{"formula": "CdIn2S4", "sg": "Fd-3m", "xc": "r2SCAN+rVV10", "D_calc [g/cc]": 4.86, "energy above the convex hull of competing phases [meV per atom]": -43, "cohesion energy [eV atom⁻¹]": 3.51, "measured": "density = 4.934 g/cm³ (spinel, X-ray density)"}
{"formula": "Y2Rh3In5", "sg": "Cmc21", "xc": "r2SCAN meta-GGA", "D_calc [g/cc]": 8.40, "energy above the convex hull of competing phases [meV per atom]": 29, "cohesion energy [eV atom⁻¹]": 4.31, "density of states at the Fermi energy [per eV per atom]": 0.52}
{"formula": "Ruddlesden–Popper V₂Sr₃O₇", "xc": "r2SCAN+U", "D_calc [g/cc]": 5.24, "energy above the convex hull of competing phases [meV per atom]": 7}
{"formula": "monoclinic Au₂Y₅", "sg": "C2/c", "xc": "r2SCAN meta-GGA", "D_calc [g/cc]": 7.02, "energy above the convex hull of competing phases [meV per atom]": 28, "cohesion energy [eV atom⁻¹]": 4.50, "density of states at the Fermi energy [per eV per atom]": 0.84}
{"formula": "wurtz-stannite HgAg₂GeS₄", "xc": "r2SCAN meta-GGA", "D_calc [g/cc]": 5.54, "energy above the convex hull of competing phases [meV per atom]": -6, "cohesion energy [eV atom⁻¹]": 3.03, "measured": "HgAg2GeS4 (orthorhombic): density = 5.629 g/cm³ (X-ray density)"}
{"formula": "Sc2Al", "sg": "P63/mmc", "xc": "r2SCAN meta-GGA", "D_calc [g/cc]": 3.04, "energy above the convex hull of competing phases [meV per atom]": -20, "cohesion energy [eV atom⁻¹]": 4.26, "density of states at the Fermi energy [per eV per atom]": 0.90}
{"formula": "hexagonal ZnHf₂N", "sg": "P6₃/mmc", "xc": "r2SCAN meta-GGA", "D_calc [g/cc]": 11.69, "energy above the convex hull of competing phases [meV per atom]": 93, "density of states at the Fermi energy [per eV per atom]": 0.37}
{"formula": "orthorhombic InY₂Se", "sg": "Cmcm", "xc": "r2SCAN meta-GGA", "D_calc [g/cc]": 5.92, "energy above the convex hull of competing phases [meV per atom]": -6, "cohesion energy [eV atom⁻¹]": 4.63, "density of states at the Fermi energy [per eV per atom]": 0.45}
{"formula": "orthorhombic CdSbSe₂Cl", "sg": "Pnma", "xc": "r2SCAN+rVV10", "D_calc [g/cc]": 5.57, "energy above the convex hull of competing phases [meV per atom]": -6, "cohesion energy [eV atom⁻¹]": 2.89}
{"formula": "monoclinic RhGeAs", "sg": "P2₁/c", "xc": "r2SCAN+rVV10", "D_calc [g/cc]": 8.28, "energy above the convex hull of competing phases [meV per atom]": 34, "cohesion energy [eV atom⁻¹]": 4.76, "density of states at the Fermi energy [per eV per atom]": 0.25}
{"formula": "tetragonal PbGa₂Te", "sg": "I4̄2d", "xc": "r2SCAN+rVV10", "D_calc [g/cc]": 6.38, "energy above the convex hull of competing phases [meV per atom]": 185, "cohesion energy [eV atom⁻¹]": 2.98, "density of states at the Fermi energy [per eV per atom]": 0.00}
{"formula": "trigonal dithallium selenide", "sg": "P3̄m1", "xc": "HSE06+D3", "D_calc [g/cc]": 8.87, "energy above the convex hull of competing phases [meV per atom]": 15, "measured": "Tl2Se (phase not stated): density = 9.05 g/cm³ (298 K)"}
{"formula": "orthorhombic ZnGdCsO₃", "sg": "Cmcm", "xc": "r2SCAN meta-GGA", "D_calc [g/cc]": 6.01, "energy above the convex hull of competing phases [meV per atom]": 22, "cohesion energy [eV atom⁻¹]": 4.85}
{"formula": "inverse spinel dizinc stannate", "sg": "P4₁22", "xc": "r2SCAN meta-GGA", "D_calc [g/cc]": 6.42, "energy above the convex hull of competing phases [meV per atom]": 8, "cohesion energy [eV atom⁻¹]": 4.24, "measured": "Zn2SnO4 (spinel, Fd-3m): density = 6.393 g/cm³ (X-ray density)"}
{"formula": "zircon-type thorium orthogermanate", "xc": "r2SCAN meta-GGA", "D_calc [g/cc]": 7.09, "energy above the convex hull of competing phases [meV per atom]": -9, "cohesion energy [eV atom⁻¹]": 6.55, "measured": "density = 7.16 g/cm³ (zircon (β), X-ray density)"}
{"formula": "Y4AsTe3", "sg": "Cmmm", "xc": "r2SCAN meta-GGA", "D_calc [g/cc]": 5.97, "energy above the convex hull of competing phases [meV per atom]": 18, "cohesion energy [eV atom⁻¹]": 4.92, "density of states at the Fermi energy [per eV per atom]": 0.42}
{"formula": "tetragonal SnZnRb₂Te₄", "sg": "I4̄2m", "xc": "r2SCAN+rVV10", "D_calc [g/cc]": 5.19, "energy above the convex hull of competing phases [meV per atom]": -11, "cohesion energy [eV atom⁻¹]": 2.88}
{"formula": "monoclinic Cr₄O₉P₂", "sg": "P2₁/c", "xc": "r2SCAN+U", "D_calc [g/cc]": 3.96, "energy above the convex hull of competing phases [meV per atom]": 138}
{"formula": "TiRhSi", "sg": "Pnma", "xc": "r2SCAN meta-GGA", "D_calc [g/cc]": 6.91, "energy above the convex hull of competing phases [meV per atom]": -87, "cohesion energy [eV atom⁻¹]": 5.96, "density of states at the Fermi energy [per eV per atom]": 0.84}
{"formula": "NaNb2O4(AsO4)", "sg": "P21/c", "xc": "r2SCAN meta-GGA", "D_calc [g/cc]": 4.38, "energy above the convex hull of competing phases [meV per atom]": -10, "cohesion energy [eV atom⁻¹]": 5.69}
{"formula": "Sr4MoO6", "sg": "R-3c", "xc": "r2SCAN meta-GGA", "D_calc [g/cc]": 5.42, "energy above the convex hull of competing phases [meV per atom]": 49, "cohesion energy [eV atom⁻¹]": 5.49}
{"formula": "CrSi2-type Sn₂Hf", "xc": "r2SCAN meta-GGA", "D_calc [g/cc]": 10.34, "energy above the convex hull of competing phases [meV per atom]": -2, "cohesion energy [eV atom⁻¹]": 4.56, "density of states at the Fermi energy [per eV per atom]": 0.38}
{"formula": "tetragonal Pt₂NiSc₄", "sg": "I4/mmm", "xc": "GGA-PBEsol", "D_calc [g/cc]": 8.44, "energy above the convex hull of competing phases [meV per atom]": 92, "density of states at the Fermi energy [per eV per atom]": 0.67}
{"formula": "Ti8Al", "sg": "I4/mmm", "xc": "r2SCAN meta-GGA", "D_calc [g/cc]": 4.42, "energy above the convex hull of competing phases [meV per atom]": 54, "cohesion energy [eV atom⁻¹]": 4.64, "density of states at the Fermi energy [per eV per atom]": 1.03}